Within r2SCAN, GaAu3Y2 (space group Pmm2) is found to have an average Bader volume of Y of 15.3 Å³, an average Bader volume of Au of 25.8 Å³ and an average Bader volume of Ga of 19.3 Å³. InAg3Y2 (space group Fmmm) was studied in r2SCAN, where its average Bader volume of Y equals 16.9 Å³, its average Bader volume of Ag equals 25.1 Å³ and its average Bader volume of In equals 26.6 Å³.